DFT results

dissociative attachment process e + CrBr4 → Br + CrBr3⁻ in the gas phase by r2SCAN-D4//ωB97X-D3(BJ) (remark: not checked against measurements) → thermochemical threshold energy at 0 K -1.02 eV
gas-phase dissociative electron attachment e⁻ + SiF3(OEt) → SiF2(OEt)⁻ + F by PBE0-D3(BJ)//ωB97X-D3(BJ) (remark: not checked against measurements) → thermochemical threshold energy at 0 K 4.85 eV
gas-phase dissociative electron attachment e⁻ + GeMe3(OCH2CF3) → GeMe3⁻ + OCH2CF3 by B2GP-PLYP-D3(BJ)//ωB97X-D3(BJ) (remark: not checked against measurements) → thermochemical threshold energy at 0 K 3.09 eV
dissociative attachment process e + SiFBr3 → F + SiBr3⁻ in the gas phase by r2SCAN-D4//ωB97X-D3(BJ) (remark: not checked against measurements) → thermochemical threshold energy at 0 K 3.32 eV
gas-phase ion-pair formation e⁻ + ZrCl(OMe)3 → Zr(OMe)3⁺ + Cl⁻ + e⁻ by PBE0-D3(BJ)//ωB97X-D3(BJ) (remark: not checked against measurements) → thermochemical threshold energy at 0 K 7.48 eV
gas-phase dissociative electron attachment e⁻ + SnH3Et → SnH3⁻ + C2H5 by ωB97M-V//ωB97X-D3(BJ) (remark: not checked against measurements) → thermochemical threshold energy at 0 K 0.86 eV
gas-phase dissociative ionization e⁻ + AlBr3(NHMe2) → AlBr2(NHMe2) + Br⁺ + 2 e⁻ by PBE0-D3(BJ)//ωB97X-D3(BJ) (remark: not checked against measurements) → thermochemical threshold energy at 0 K 16.26 eV
gas-phase dissociative ionization e⁻ + GeHMe2 → GeHMe⁺ + CH3 + 2 e⁻ by B2GP-PLYP-D3(BJ)//ωB97X-D3(BJ) (remark: not checked against measurements) → thermochemical threshold energy at 0 K 10.43 eV
dissociative attachment process e + WOBr2 → Br + WOBr⁻ in the gas phase by PBE0-D3(BJ)//ωB97X-D3(BJ) (remark: not checked against measurements; a ground state's spin is unsure) → thermochemical threshold energy at 0 K 2.37 eV
gas-phase ion-pair formation e⁻ + Si(SiMe3)F3 → Si(SiMe3)F2⁺ + F⁻ + e⁻ by ωB97M-V//ωB97X-D3(BJ) (remark: not checked against measurements) → thermochemical threshold energy at 0 K 10.09 eV
electron-induced dipolar dissociation of gaseous Ge(OH)4 into Ge(OH)3⁺ and OH⁻ by PBE0-D3(BJ)//ωB97X-D3(BJ) (remark: not checked against measurements) → thermochemical threshold energy at 0 K 10.43 eV
O⁻ production by DEA to gas-phase TeOF2 with TeF2 as the neutral fragment by ωB97M-V//ωB97X-D3(BJ) (remark: not checked against measurements) → thermochemical threshold energy at 0 K 2.74 eV
gas-phase ion-pair formation e⁻ + Ru(acac)2(CO)2 → Ru(acac)(CO)2⁺ + acac⁻ + e⁻, acac: acetylacetonato by r2SCAN-D4//ωB97X-D3(BJ) (remark: not checked against measurements) → thermochemical threshold energy at 0 K 8.10 eV
Br⁻ production by DEA to gas-phase IrBr2 with IrBr as the neutral fragment by ωB97M-V//ωB97X-D3(BJ) (remark: not checked against measurements) → thermochemical threshold energy at 0 K 0.04 eV
electron-impact polar dissociation of Mo(NH2) gas to NH2⁻ + Mo⁺ by PBE0-D3(BJ)//ωB97X-D3(BJ) (remark: not checked against measurements; a structure keeps a stray imaginary mode) → thermochemical threshold energy at 0 K 9.29 eV
the gas-phase dissociative electron attachment e⁻ + SiMe2(SiH3) → SiMe2⁻ + SiH3 by PBE0-D3(BJ)//ωB97X-D3(BJ) (remark: not checked against measurements) → thermochemical threshold energy at 0 K 1.91 eV
gas-phase dissociative electron attachment e⁻ + LaCl3(OMe2) → LaCl2(OMe2)⁻ + Cl by ωB97M-V//ωB97X-D3(BJ) (remark: not checked against measurements) → thermochemical threshold energy at 0 K 4.99 eV
gas-phase ion-pair formation e⁻ + SiH3(nPr) → SiH3⁻ + nPr⁺ (rearranged) + e⁻ by B2GP-PLYP-D3(BJ)//ωB97X-D3(BJ) (remark: not checked against measurements) → thermochemical threshold energy at 0 K 9.47 eV
polar dissociation of an isolated NiI2 molecule to NiI⁺ and I⁻ by electron impact by CCSD(T)//ωB97X-D3(BJ) (remark: not checked against measurements; a ground state's spin is unsure) → thermochemical threshold energy at 0 K 8.10 eV
the gas-phase dissociative electron attachment e⁻ + Ni(O)H → NiO + H⁻ by CCSD(T)//ωB97X-D3(BJ) (remark: not checked against measurements; a ground state's spin is unsure) → thermochemical threshold energy at 0 K 1.08 eV
gas-phase dissociative ionization e⁻ + InCl2(OSiMe3) → InCl2⁺ + OSiMe3 + 2 e⁻ by r2SCAN-D4//ωB97X-D3(BJ) (remark: not checked against measurements) → thermochemical threshold energy at 0 K 11.70 eV
gas-phase dissociative ionization e⁻ + MoO2(NEt2) → MoO(NEt2) + O⁺ + 2 e⁻ by ωB97M-V//ωB97X-D3(BJ) (remark: not checked against measurements) → thermochemical threshold energy at 0 K 20.27 eV
dissociative attachment process e + CuCl(NH3) → Cl + Cu(NH3)⁻ in the gas phase by CCSD(T)//ωB97X-D3(BJ) (remark: not checked against measurements) → thermochemical threshold energy at 0 K 4.62 eV
the gas-phase ion-pair formation e⁻ + SiCpMe → SiMe⁺ + Cp⁻ + e⁻ by PBE0-D3(BJ)//ωB97X-D3(BJ) (remark: not checked against measurements) → thermochemical threshold energy at 0 K 8.39 eV